At the RPBE on rescaled rev-vdW-DF2 geometries level, In_Ru in the outermost atomic layer of Ru(10-10) (remark: the same calculation in rev-vdW-DF2 missed its lab check on pure metals) shows an In-on-Ru defect formation energy E_f (chemical potentials: gas-phase InH3 − 3/2 H2 for In, elemental solid for Ru) of -2.95 eV and an impurity segregation energy, E(this site) − E(same site type 4.6 Å deep) of -2.38 eV.
At the RPBE on rescaled rev-vdW-DF2 geometries level, Pt in place of one Mo atom 2.3 Å below the stepped Mo(321) surface (remark: the same calculation in rev-vdW-DF2 missed its lab check on pure metals) shows an E_f(Pt_Mo) with respect to solid Pt and Mo of 0.70 eV and an impurity segregation energy, E(this site) − E(same site type 4.0 Å deep) of 0.40 eV.
According to RPBE on rescaled rev-vdW-DF2 geometries, the Rh(100) slab with a single Ni-for-Rh substitution at 3.7 Å depth (remark: the same calculation in rev-vdW-DF2 missed its lab check on pure metals) has a substitution energy relative to bulk Rh and ferromagnetic bulk Ni of 0.20 eV.
According to rev-vdW-DF2, F in place of one Si atom 0.3 Å below the Si-terminated C49-TiSi2(021) surface (axes a < c < b, F relaxes off the site) (remark: this method missed its lab check on pure metals; the real surface would probably be partly covered by its own adatoms) has a substitution energy of F for Si (F referenced to gas-phase HF minus ½ H2, Si to solid Si) of -0.91 eV and an impurity segregation energy, E(this site) − E(same site type 5.1 Å deep) of -2.99 eV.
At the RPBE on rescaled rev-vdW-DF2 geometries level, substitutional Ga at the Mo site 1.1 Å below the Si-terminated (112) surface of tetragonal MoSi2 (Ga displaced from the lattice site after relaxation) (remark: the same calculation in rev-vdW-DF2 missed its lab check on pure metals) shows a Ga-on-Mo defect formation energy E_f (chemical potentials: gas-phase GaH3 − 3/2 H2 for Ga, elemental solid for Mo) of 1.48 eV and an impurity segregation energy, E(this site) − E(same site type 5.0 Å deep) of -1.01 eV.
At the RPBE on rescaled rev-vdW-DF2 geometries level, Rh in place of one Ni atom 1.7 Å below the Ni/Si-terminated NiSi(111) surface (axes b < a < c) (remark: the same calculation in rev-vdW-DF2 missed its lab check on pure metals) shows a substitution energy of Rh for Ni relative to solid Rh and ferromagnetic bulk Ni of -0.55 eV and an impurity segregation energy, E(this site) − E(same site type 4.0 Å deep) of -0.02 eV.
According to rev-vdW-DF2, Ru in place of one Ir atom in the top plane of the Ir(111) surface (remark: this method missed its lab check on pure metals) has an E_f(Ru_Ir) with respect to solid Ru and Ir of 0.09 eV and an impurity segregation energy, E(this site) − E(same site type 4.4 Å deep) of 0.26 eV.
At the RPBE on rescaled rev-vdW-DF2 geometries level, Ta in place of one Ti atom 4.5 Å below the Ti(0001) surface (remark: the same calculation in rev-vdW-DF2 missed its lab check on pure metals; magnetic, but relaxed without spin) shows an E_f(Ta_Ti) with respect to solid Ta and Ti of 0.29 eV.
According to BEEF-vdW on rescaled rev-vdW-DF2 geometries, As in place of one Si atom in the top plane of the Si-terminated MnP-type RhSi(011) surface (cell edges b₀ < a₀ < c₀) (remark: the same calculation in rev-vdW-DF2 missed its lab check on pure metals) has an As-on-Si defect formation energy E_f (chemical potentials: gas-phase AsH3 − 3/2 H2 for As, elemental solid for Si) of -0.77 eV and an impurity segregation energy, E(this site) − E(same site type 4.2 Å deep) of -0.81 eV.
At the RPBE on rescaled rev-vdW-DF2 geometries level, Mo in place of one Si atom in the top plane of the Si-terminated IrSi(011) surface (axes b < a < c) (remark: the same calculation in rev-vdW-DF2 missed its lab check on pure metals) shows an E_f(Mo_Si) with respect to solid Mo and Si of 2.58 eV.